Simulation summary

| compound | symmetry | system | functional | result | measured |
|---|---|---|---|---|---|
| NiAs-type BeSe | - | - | HSE06 | theoretical VBM–CBM gap 1.07 eV | BeSe (F-43m): band gap 4.2 eV |
| Hf$_{2}$Be$_{2}$C$_{3}$ | R$\bar{3}$m, No. 166 | - | r2SCAN | formation energy -0.70 eV per atom | - |
| Ta$_{6}$O | P$\bar{1}$, No. 2 | - | r2SCAN | formation energy -0.60 eV per atom | - |
| epsilon-Cu$_{3}$Sn | Pmmn, No. 59 | - | r²SCAN+rVV10 | majority-minus-minority spin polarisation of the current 0.00 %; rms group velocity of electrons at the Fermi energy 11.00 10⁵ m/s; lowest plasma frequency ω$_{p}$ along any direction 7.28 eV; resistivity scaling figure of merit ρ$_{0}$ × λ 9.8 10⁻¹⁶ Ω m²; ρ × λ (best axis) 9.4 10⁻¹⁶ Ω m²; resistivity × electron MFP, worst axis 10.5 10⁻¹⁶ Ω m² | - |
| ordered Mg$_{1.5}$Cd$_{0.5}$Zn$_{2}$Si$_{3}$As$_{6}$S | Pmm2, No. 25 | - | r²SCANh | theoretical VBM–CBM gap 0.93 eV | - |
| YFeO$_{3}$ | R3c, No. 161 | - | r²SCAN+U | shear modulus G 73 GPa; E-modulus 188 GPa | - |
| Cs$_{2}$PdC$_{2}$ | P$\bar{3}$m1, No. 164 | - | r²SCAN+rVV10 | bulk modulus K 34 GPa | - |
| BiCuOS | P4/nmm, No. 129 | - | r²SCAN+rVV10 | shear modulus G 41 GPa; E-modulus 109 GPa | - |
| Mg3Sb2 | P-3m1 | temperature: 900, bands: hse06, carriers: holes, doping: 19 | strained cells' levels (r²SCAN, without spin-orbit coupling) | DP constant for holes 3.8 eV | - |
| Cs$_{2}$RbH$_{3}$ | P$\bar{3}$m1, No. 164 | element: H | r²SCAN, harmonic | 1D u$_{rms}$(H) at 298 K (r2SCAN) 0.232 Å | - |
| MnSc4Zr3N8 | R-3m | wavelength: 633, thickness: 10 | r2SCAN | CIE a* -3; b* color value (+ yellow, − blue) -17; CIE 1976 a,b chroma 17; solar absorption efficiency of a flat surface 58 %; visible light transmittance of a film 10 nm thick 81 % | - |
| MgGa(CN$_{2}$)$_{2}$(OH) | P1, No. 1 | gap: HSE06, wavelength: 589, thickness: 500 | r²SCAN with independent particles and HSE06's gap, at long wavelengths | zero-frequency IPA refractive index n(0) 1.90; Δn(ω→0) in the IPA 0.598 | - |